Calculated properties

Calculations on InGaAl4As6 (#8) with PBEsol+D3 (remark: doubtful: it includes the strain energy of another functional's geometry) yield an E_form of -0.38 eV atom⁻¹.
With MACE-MPA-0 (machine-learned potential), we obtain for ordered TlBr0.8I0.2 (#12) a mean atomic volume of 40.1 A^3/atom.